Computed values

HSE06+BSE predicts that cadmium magnesium zinc oxide (CdMg$_3$ZnO$_5$) (P1) has a R at 589 nm of 11.07 % and an index of refraction at 589 nm of 1.998. PBEsol predicts that BaSrIr2O6 (P3m1) has a R at 589 nm of 14.14 %, an index of refraction at 589 nm of 2.204, an imaginary part of the refractive index at 589 nm of 0.036 and an index of refraction at 193 nm of 1.876. PBEsol gives a neutral O vacancy (site 1 of 3) in CaFeTaO5 (C2/c) (32-atom cell) a R at 589 nm of 18.20 %, an index of refraction at 589 nm of 2.460, an imaginary part of the refractive index at 589 nm of 0.242, an index of refraction at 193 nm of 1.893 and an imaginary part of the refractive index at 193 nm of 1.083. r2SCAN predicts that Li2RhGa (F-43m) has a R at 589 nm of 66.76 %, an index of refraction at 589 nm of 1.692, an imaginary part of the refractive index at 589 nm of 3.621 and an imaginary part of the refractive index at 193 nm of 1.033. PBEsol predicts that Cu2ZnGa2Se5 (Cm) has a R at 589 nm of 31.23 %, an index of refraction at 589 nm of 3.160, an imaginary part of the refractive index at 589 nm of 1.037, an index of refraction at 193 nm of 1.894 and an imaginary part of the refractive index at 193 nm of 2.226. PBEsol predicts that YCu4Al2 (I4/mmm) has a R at 589 nm of 51.74 %, an index of refraction at 589 nm of 3.143, an imaginary part of the refractive index at 589 nm of 2.981, an index of refraction at 193 nm of 1.120 and an imaginary part of the refractive index at 193 nm of 1.962. PBEsol predicts that HfAl2Ga (F222) has a R at 589 nm of 52.78 %, an index of refraction at 589 nm of 5.275, an index of refraction at 193 nm of 0.923 and an imaginary part of the refractive index at 193 nm of 2.820. r2SCAN predicts that cesium silver copper chloride (Cs$_2$AgCuCl$_6$) (I4/mmm) has a R at 589 nm of 14.19 %, an index of refraction at 589 nm of 1.118, an imaginary part of the refractive index at 589 nm of 0.852, an index of refraction at 193 nm of 2.000 and an imaginary part of the refractive index at 193 nm of 0.301. r2SCAN predicts that AsP$_2$Sr (Cm) has a R at 589 nm of 34.93 %, an index of refraction at 589 nm of 3.771, an imaginary part of the refractive index at 589 nm of 0.647, an index of refraction at 193 nm of 1.881 and an imaginary part of the refractive index at 193 nm of 2.330. revTPSS predicts that a neutral native Ga interstitial in intermetallic Hf$_2$In$_4$Ga (P4/mbm) (simulation box of 28 atoms) has a R at 589 nm of 57.55 %, an imaginary part of the refractive index at 589 nm of 3.572, an index of refraction at 193 nm of 0.858 and an imaginary part of the refractive index at 193 nm of 2.604. r2SCAN gives intermetallic HfTiRh$_6$In$_4$ (Amm2) a R at 589 nm of 47.82 %, an index of refraction at 589 nm of 3.737, an imaginary part of the refractive index at 589 nm of 2.491, an index of refraction at 193 nm of 1.763 and an imaginary part of the refractive index at 193 nm of 2.086. MS-B86bl predicts that scandium arsenide (Sc$_2$As) (P4/nmm) has a R at 589 nm of 38.66 %, an index of refraction at 589 nm of 2.912, an imaginary part of the refractive index at 589 nm of 1.920, an index of refraction at 193 nm of 1.529 and an imaginary part of the refractive index at 193 nm of 2.127. r2SCAN gives C$_4$HfSi$_2$W (P3m1) a R at 589 nm of 34.33 %, an index of refraction at 589 nm of 2.983, an imaginary part of the refractive index at 589 nm of 1.518, an index of refraction at 193 nm of 2.891 and an imaginary part of the refractive index at 193 nm of 1.890. HSE06 predicts that Se8TeO3 (C2) has a R at 589 nm of 38.48 %, an index of refraction at 589 nm of 4.157, an imaginary part of the refractive index at 589 nm of 0.657, an index of refraction at 193 nm of 1.324 and an imaginary part of the refractive index at 193 nm of 1.513. BEEF-vdW gives HfTiAu8Zn6 (Cmmm) a R at 589 nm of 65.83 %, an index of refraction at 589 nm of 2.165, an imaginary part of the refractive index at 589 nm of 3.915, an index of refraction at 193 nm of 1.343 and an imaginary part of the refractive index at 193 nm of 1.663. r2SCAN gives intermetallic SrAu$_4$In (F$\bar{4}$3m) a R at 589 nm of 67.05 %, an index of refraction at 589 nm of 1.912, an imaginary part of the refractive index at 589 nm of 3.838 and an imaginary part of the refractive index at 193 nm of 1.486. PBEsol gives barium bismuth oxide (BaBiO$_3$) (P$\bar{1}$) a R at 589 nm of 14.98 %, an index of refraction at 589 nm of 2.124, an imaginary part of the refractive index at 589 nm of 0.484, an index of refraction at 193 nm of 2.015 and an imaginary part of the refractive index at 193 nm of 1.223. MS2 predicts that In5BAs6 (Pm) has a R at 589 nm of 37.83 %, an index of refraction at 589 nm of 3.843, an imaginary part of the refractive index at 589 nm of 1.127, an index of refraction at 193 nm of 1.147 and an imaginary part of the refractive index at 193 nm of 2.433. LAK gives CaGe$_2$P$_2$ (C2/m) a R at 589 nm of 42.22 %, an index of refraction at 589 nm of 4.309, an imaginary part of the refractive index at 589 nm of 1.284, an index of refraction at 193 nm of 0.650 and an imaginary part of the refractive index at 193 nm of 2.538. HSEsol gives Ge3NO4F3 (R3) a R at 589 nm of 8.965 %, an index of refraction at 589 nm of 1.855, an imaginary part of the refractive index at 589 nm of 0.000, an index of refraction at 193 nm of 1.964 and an imaginary part of the refractive index at 193 nm of 0.759. r2SCAN0 gives LiCu2AgCl4 (I-4) a R at 589 nm of 8.078 %, an index of refraction at 589 nm of 1.794, an imaginary part of the refractive index at 589 nm of 0.000, an index of refraction at 193 nm of 2.074 and an imaginary part of the refractive index at 193 nm of 0.090. PBEsol predicts that substitutional Ti on the Mg site in GeMg$_2$O$_4$ (I4$_1$/amd) (1-in-8 replacement) (remark: doubtful: the moment doesn't fit the electron count, so bands are partly filled on this k-mesh) has a R at 589 nm of 2.652 %, an index of refraction at 589 nm of 1.375, an imaginary part of the refractive index at 589 nm of 0.095, an index of refraction at 193 nm of 1.907 and an imaginary part of the refractive index at 193 nm of 0.566. rev-vdW-DF2 gives zirconium tungsten molybdenum selenide (ZrW$_2$MoSe$_8$) (Pmm2) a R at 589 nm of 40.74 %, an index of refraction at 589 nm of 4.316, an imaginary part of the refractive index at 589 nm of 0.935, an index of refraction at 193 nm of 1.648 and an imaginary part of the refractive index at 193 nm of 2.223. PBEsol predicts that intermetallic TiIrCo$_4$ (F$\bar{4}$3m) (remark: doubtful) has a R at 589 nm of 62.74 %, an index of refraction at 589 nm of 3.946, an imaginary part of the refractive index at 589 nm of 4.231, an index of refraction at 193 nm of 0.896 and an imaginary part of the refractive index at 193 nm of 2.168.